## V-In-Ga compound V₁₀InGa (space group No. 12), -1% biaxial strain in the (100) plane
GGA-PBEsol results
V/N: 13.5 Å3/atom

## Rh-Cu-Ni-Al compound Rh₆CuNiAl₄ (space group No. 139), -2.25% biaxial strain in the (100) plane, other dimensions held
GGA-PBEsol results
lowest zone-center optical phonon frequency (negative if imaginary): 72.22 cm-1

## Cd₂Zn₂SeTe₃ (space group No. 160)
GGA-PBEsol results
remark: without LO-TO splitting
top zone-centre optical mode: 194 cm-1

## KClF6 (space group R-3), +0.75% uniaxial strain along [11-20]
GGA-PBEsol results
static εr: 13.7

## In5As2Sb3 (space group Imm2)
rev-vdW-DF2 results
computed band-gap energy: 0.00 eV
experiment: InAs0.4Sb0.6 (alloy, F-43m): optical gap = 0.1 eV (298 K, approximate composition of gap minimum; may be raised by Moss-Burstein shift, optical absorption)

## AuCuCoSn (space group P3m1), at 5 GPa
DFT-LDA results
electronic DOS in a window of about ±0.2 eV centered on the Fermi energy: 0.604 states/eV per atom
average Fermi velocity: 3.700 10⁵ m/s

## thallium bismuth sulfide TlBiS₂ (space group No. 160)
HSE results
computed min. direct gap: 1.223 eV
experiment: TlBiS2 (R-3m): band gap = 0.4 eV

## La₆As₂SbBi₃ (space group No. 12), at 3 GPa
r²SCAN results
lowest zone-center optical phonon frequency (negative if imaginary): 46.73 cm-1

## MgCN2 (space group Pnma)
DD-RSH-CAM results
computed min. direct gap: 7.200 eV

## potassium scandium sulfide KScS₂ (space group No. 164)
HSE results
computed min. direct gap: 3.377 eV

## GaB₂As₃ (space group No. 156)
rMS-RPBEl results
V/N: 16.8 Å3/atom

## HfSiC2 (space group P63mc)
MS2 results
average electron effective mass: 0.33 m0